Simulation summary

## PdNa2C2 (P-3m1), -1.2% biaxial strain in the (0001) plane
PBEsol results
remark: doubtful
static k value: 12.2

## AlB2N3 (P63mc), +0.5% biaxial strain in the (0001) plane
LDA results
static k value: 8.9